Simulation summary

[PBEsol on r²SCAN geometries] trigonal ditungsten carbide in P3̄1m, Co dissolved, rich limits set by the pure elements or spontaneous vacancies, ignoring other compounds (remark: not checked against measurements): equilibrium activation energy of diffusion as an interstitial, from its most stable site (W-rich) = 3.85 eV, equilibrium activation energy of diffusion as an interstitial, from its most stable site (C-rich) = 3.95 eV
[optB86b-vdW on r²SCAN geometries] tetragonal Ta₄N₃ in I4/mmm, Cu dissolved, an ordered alloy, rich limits set by the pure elements or spontaneous vacancies, ignoring other compounds (remark: not checked against measurements; this route is in doubt): equilibrium activation energy of diffusion as an interstitial, from its most stable site (Ta-rich) = 5.88 eV, equilibrium activation energy of diffusion as an interstitial, from its most stable site (N-rich) = 6.68 eV